* unsupported 10-cation-layer slab model of the rutile (P42/mnm) SnO2 (100) surface, adsorbate-free: r2SCAN+rVV10 (remark: this method missed its lab check) change from the bulk in the spacing between cation layers 1 and 2 (counted from the surface, mean of both faces) 1.3 %, change from the bulk in the spacing between cation layers 2 and 3 (counted from the surface, mean of both faces) 0.2 %, change from the bulk in the spacing between cation layers 3 and 4 (counted from the surface, mean of both faces) 0.2 %, change from the bulk in the spacing between cation layers 4 and 5 (counted from the surface, mean of both faces) 0.2 %, change from the bulk in the spacing between cation layers 5 and 6 (counted from the surface, mean of both faces) 0.2 %
* non-crystalline InGaZnO4 formed by cooling at 270 kelvin per picosecond, In atom (bonded to 5 O and 1 H; to 6 O without the defect; 2.11 Å from the defect) at an O vacancy holding one H (charge +1; as H on metal; the missing O was bonded to 2 In and 2 Zn; nearest metals Zn at 2.0 Å, Zn at 2.0 Å, In at 2.1 Å, Zn at 3.2 Å and Ga at 3.3 Å): LAK on r2SCAN geometries (remark: such values missed their lab check, which had only other elements; a learned potential made the glass; includes a lasting rearrangement of the glass; the sign means little, as η is near 1) quadrupole coupling C_Q of ¹¹⁵In -245 MHz
* ZnO (space group P63mc) with 2.08% H occupancy of the O sites (8.8×10²⁰ H atoms per cm³), non-SOC calculation, ordered array of charge-neutral dopants, undoped r2SCAN cell parameters, dopant point group 3m: HSE06 on r2SCAN geometries (remark: not checked against measurements; another form is close in energy, and other methods may prefer it) shift of the valence band edge on doping (aligned at the host's cores) -0.040 eV, spectral weight kept by the valence band edge 92 %, share of the valence band edge on H 0.0 %, shift of the conduction band edge on doping (aligned at the host's cores) 0.042 eV, spectral weight kept by the conduction band edge 97 %, share of the conduction band edge on H 1.7 %
* gas-phase negative ion formation via e⁻ + TaOCl2 → TaOCl + Cl⁻: r2SCAN-D4//ωB97X-D3(BJ) (remark: not checked against measurements; a ground state's spin is unsure; lacks the spin-orbit correction) thermochemical threshold energy at 0 K 1.84 eV
* amorphous oxide with a metal composition of In:Ga:Zn = 1:1:2, In atom (neighbours O at 2.17, 2.24, 2.27, 2.31 and 2.37 Å; H at 1.76 Å; nearest metal In at 3.33 Å; 1.76 Å from the defect) at an O vacancy holding two H (charge 0; as two H on metals; the missing O was bonded to 2 In and 2 Zn; nearest metals Zn at 1.8 Å, In at 2.2 Å, In at 2.4 Å, Zn at 3.0 Å and Ga at 3.4 Å): r2SCAN (remark: not checked against measurements; a learned potential made the glass; with the core hole its sign may differ) initial-state In 1s binding-energy shift (relative to its element's mean in the defect-free film) 0.30 eV, initial-state In 1s binding-energy shift (relative to the same atom without the defect) -0.09 eV
* (2×1) Si(100) with H on every dimer atom, one each, etch step (*Si)2SiCl2 + HCl(g) → (*Si)SiCl3 + *SiH (HCl breaking the Si-Si back bond; once the site has reacted with 1 HCl), cell area 1.18 nm²: HSE06-D3(BJ)//r2SCAN+rVV10 (remark: not checked against measurements) adsorption energy before reaction (negative if bound) -0.21 eV, reaction energy (from the separated reactants to the product, at the best site found) -0.49 eV
* silicon nitride, N recoil, beta-Si3N4 lattice, 182 atoms, 0 K, site with 3 Si nearest neighbours and on no triad axis, knock-on direction ca. 3° off [11-20], at 60° to an outgoing bond vector, extrapolating to pass 1.4 Å from an N site after 2.5 Å, single run at recoil energy 24.8 eV: RPBE on r2SCAN geometries (remark: not checked against measurements) potential energy over the perfect crystal's (at the trajectory's highest frame) 18.43 eV
* monoclinic HfO2 (space group P21/c), Mo on Hf's site, charge -3, spin 1/2, about C1 symmetry, nucleus: Hf with 7 O at 1.99 to 2.41 Å and 1 Mo at 2.74 Å, 2.74 Å from the atom with the most spin: r2SCAN on HSE06 geometries (remark: this charge is never the stable one) net spin on the atom (in its Voronoi cell) -0.074 electrons
* orthorhombic yttrium monosilicide (space group Cmcm), off-center N_Si: RPBE (remark: not checked against measurements) formation energy relative to that of N's most stable site (extreme Y-rich limit, where a native defect costs no energy) 0.00 eV, formation energy relative to that of N's most stable site (extreme Si-rich limit, where a native defect costs no energy) 2.60 eV, formation energy relative to that of N's most stable site (chemical potentials midway between their two extremes) 0.99 eV
* clean (110) facet of W, bis(ethylcyclopentadienyl)ruthenium adsorbed on a full inhibitor layer of bis(dimethylamino)dimethylsilane (bound by SiMe2(NMe2)2 → SiC4H12N* + C2H6N*; 1.3 per nm²), less one molecule per cell,, supercell area of 1.48 nm²: optB88-vdW//r2SCAN+rVV10 (remark: not checked against measurements) molecular adsorption energy (negative if bound) -2.76 eV
* rutile TiO2 supercell (8 formula units) with 2 Sn substituting for Ti, P1, one SQS, σij = 0: r2SCAN+rVV10 (remark: not checked against measurements) effective coordination number of Sn 6, largest displacement of Sn from its ideal site 0.02 Å, largest displacement of O from its ideal site 0.11 Å
* gas-phase dissociation TaF5(SMe2)⁻ → TaF4(SMe2) + F⁻: ωB97M-V//ωB97X-D3(BJ) (remark: not checked against measurements) dissociation energy at 0 K 3.59 eV
* amorphous In-Zn oxide (In:Zn = 1:5), Zn atom (bonded to 5 O; 3.84 Å from the defect) at an O vacancy holding two H (charge +2; as one H on metal and a hydroxyl; the missing O was bonded to 1 In and 3 Zn; nearest metals Zn at 1.9 Å, Zn at 2.2 Å, In at 2.3 Å, Zn at 2.8 Å and Zn at 3.1 Å): r2SCAN (remark: not checked against measurements; a learned potential made the glass; without the cell's charged background, about 0.2 eV higher per unit of positive charge; with the core hole its sign may differ) initial-state Zn 1s binding-energy shift (relative to its element's mean in the defect-free film) -0.31 eV, initial-state Zn 1s binding-energy shift (relative to the same atom without the defect) 0.10 eV
* Si-H cleavage by OH⁻(aq) in SiF3-H, 1 M etchant, 3 more waters treated explicitly, associative channel: PBE0-D3(BJ)/SMD//B3LYP-D4 (remark: this method missed its lab check) Gibbs energy of the reactant complex relative to the separated reactants (25 °C) 34.3 kJ/mol, Gibbs energy of the intermediate relative to the separated reactants (adduct, 25 °C) -69.1 kJ/mol, Gibbs energy of the second transition state relative to the separated reactants (Si-O forms, Si-H breaks and 3 H transfers, 25 °C) 23.3 kJ/mol, Gibbs energy of the product complex relative to the separated reactants (25 °C) -148.3 kJ/mol
* amorphous InGaZnO4 with one added Mg atom, charge state +2, EF at midgap, averaged over the lowest-energy site of each cell: DD-PBE0 on r2SCAN geometries (remark: not checked against measurements; a learned potential made the glass) solution energy (against a free Mg atom) -7.18 eV
* rutile TiO2 supercell (8 formula units) with 4 Zr substituting for Ti, SQS, no configurational averaging, zero stress, space group: Cm, axes: ideal rutile cell, a ≤ b: LDA (remark: the same calculation in PBEsol on the r2SCAN+rVV10 structure missed its lab check) optical permittivity along a 5.96, optical permittivity along b 5.96, optical permittivity along c 6.88